HSE run on SnInO2F (No. 99) finished: theoretical bandgap = 2.57 eV